Simulation summary

According to r2SCAN meta-GGA, monoclinic Cd2Mg3O5 (space group C2/m, No. 12) has a volume of 10.9 Å³/atom.